First-principles data

Formula  Case  Theory  Remark  Result
Si dangling bond back-bonded to three Si atoms near the HfSiO4/Si(001) interface  0.6 Å into the Si from interface 1, the upper (001) face of Si against HfSiO4, total charge 0, reaction: Si• + HF → Si-F + H  LC-ωPBE  one path at one site in one model; the released atom ends up bonded, not free; more than one step, with one saddle converged; not checked against measurements  forward barrier 1.23 eV; reverse barrier 0.54 eV
vacant O site near the boundary between non-crystalline SiO2 and non-crystalline InGaZnO4  0.1 Å into the amorphous SiO2 from interface 2, total charge 0, reaction: the O vacancy + H2 → 2 H on its cations  r2SCAN+rVV10  one path at one site in one model; not checked against measurements  forward barrier 1.36 eV; reverse barrier 2.25 eV; reaction energy (final less initial state) -0.89 eV
N vacancy near the interface of Si3N4 on polar GaN surfaces  3.9 Å into the GaN from interface 1, the Ga face, (0001), of GaN against Si3N4, total charge +2, reaction: H in the N vacancy → the vacancy + H on a nearby anion  r²SCAN  one path at one site in one model; a higher saddle may be missing; not checked against measurements  forward barrier 2.21 eV
regular bond between two silicon atoms near the Si(001)/SiO2 interface  0.2 Å into the amorphous SiO2 from interface 2, total charge 0, reaction: Si-Si + H2 → Si-H + H-Si  RPBE  one path at one site in one model; a route with other bond changes is lower; not checked against measurements  forward barrier 2.29 eV; reverse barrier 1.93 eV
SiO2/Si0.75Ge0.25(001) strained to Si  Si dangling bond (backed by two Si and one Ge, a model of the Pb1 centre) near the interface, 1.0 Å into the Si0.75Ge0.25 from interface 1, total charge 0, reaction: Si• + HF → Si-F + H  RPBE  one path at one site in one model; a route with other bond changes is lower; an end point may not be fully relaxed; more than one step, with one saddle converged; the path dips below its start; not checked against measurements  forward barrier 1.71 eV
near-interface Si dangling bond with three C back-bonds at nitrided SiO2 on polar-face 4H-SiC  0.7 Å into the 4H-SiC from interface 1, the Si face, (0001), of 4H-SiC against nitrided SiO2, total charge 0, reaction: Si-H + H2O → Si-OH + H2  RPBE  one path at one site in one model; not checked against measurements  forward barrier 1.30 eV; reverse barrier 2.68 eV; reaction energy (final less initial state) -1.39 eV